DFT results

At the PBEsol level, layered lithium cobalt oxide [R-3m] (P = 10 GPa) shows a lattice constant a of 2.777 Å, a lattice constant c of 13.39 Å, a density of 5.450 g/cm³, a mean distance to the nearest neighbour of 1.923 Å, a shortest distance from Co to its first shell of neighbours of 1.889 Å and a longest distance from Co to its first shell of neighbours of 1.889 Å. In experiments on LiCoO2 (alpha-NaFeO2 type, R-3m) at ambient pressure, a = 2.816, c = 14.056 Å. In experiments on LiCoO2 (layered rhombohedral, R-3m) at ambient pressure, the density is 5.05 g/cm³. According to PBEsol, tetragonal TiSi2C3 [I-4m2] (+2% biaxial strain parallel to (001)) has a lattice constant a of 3.207 Å, a lattice constant c of 13.34 Å, a density of 3.390 g/cm³, a mean distance to the nearest neighbour of 1.929 Å, a shortest distance from Si to its first shell of neighbours of 1.905 Å and a longest distance from Si to its first shell of neighbours of 1.930 Å.